Simulation summary

When Co2Pt4Ni3 [C2/m] is calculated with BEEF-vdW (remark: doubtful: it includes the strain energy of another functional's geometry), the enthalpy of formation is 0.0 eV/atom.
We ran r²SCAN on the (100) facet of CoNi4Cu5 [C2/m] (t_film = 6.2 Å) and found that its surface energy σ is 2.1 J/m².
When a neutral Zn monovacancy (VZn) (5-fold site) in Sc3Zn9Al2 [C2/m] (supercell size: 28 atoms) is calculated with r²SCAN, the mean outward relaxation of the nearest neighbours around the defect is -0.185 Å and the largest host-atom relaxation distance is 0.329 Å.
When a neutral O interstitial (O_{i}) in LaThPt4Si4 [C2/m] (30-atom cell, chemical potentials of the pure elements) is calculated with r2SCAN+rVV10 (remark: doubtful: it includes the strain energy of another functional's geometry), the energy of formation is -3.2 eV.
We ran GGA-PBEsol on a neutral Sn monovacancy (VSn) (site 2 of 2) in ScPt12Sn3 [P4/mmm] (32-atom cell, chemical potentials of the pure elements) and found that its energy of formation is 2.8 eV.
When GeSiO4 [P-421m] is calculated with HSEsol, the calculated widest DOS gap near the Fermi level EF is 5.123 eV and the calculated gap between the highest occupied and lowest unoccupied levels is 5.123 eV.
When Te substituting for Se in MgIn2Se4 [I-4] (1 in 20) is calculated with LAK (remark: doubtful: it includes the strain energy of another functional's geometry), the substitution energy E_sub is 0.6 eV.
We ran PET-MAD-S 1.6 (machine-learned potential) on neutral Pd on the Mg site (PdMg) in MgY3Pd4 [P4/mmm] (32-atom cell, chemical potentials of the pure elements) and found that its energy of formation is 0.2 eV.
We ran HISS on a film, in (010) orientation, of MnFe3Co (≈8-Å-thick layer with the outermost Mn substituted by Ni, indices in the ordered crystal's lattice basis) and found that its calculated energy band gap is 0.0 eV.
We ran r2SCAN+rVV10 on a 2D form of VPtS4 [C2/m] (layer number N = 1) and found that its cleavage energy Ecl is 0.4 J/m².
We ran r²SCAN on a neutral La-on-Mn antisite in LaMn2Rh3 [P6/mmm] (36-atom cell) and found that its near-Fermi-level density of states (DOS, window half-width ≈ 0.4 eV) is 0.626 states/eV per atom, its spin polarization P close to the Fermi level is 12.52 %, its net magnetic moment of the simulation cell (spin only) is 42.34 μ_B and its largest on-site spin moment is 3.764 μ_B.
We ran r²SCAN on Fe substituting for Cu in TiCoNiCu [Pmmm] (1 in 8) and found that its lattice parameter a is 3.376 Å, its length of lattice vector b is 3.628 Å, its c-axis length is 3.790 Å, its average bond length at the dopant site (12 nearest neighbors) is 2.545 Å and its per-atom volume change ΔV/V0 is 0.257 %.